| formula | space group | case | theory | remark | calculated energy gap between occupied and unoccupied states [eV] |
|---|---|---|---|---|---|
| Sr7Ba2 | P-31m | neutral barium monovacancy, 27-atom host supercell | GGA-PBEsol | doubtful: the moment doesn't fit the electron count, so bands are partly filled on this k-mesh | 0.000 |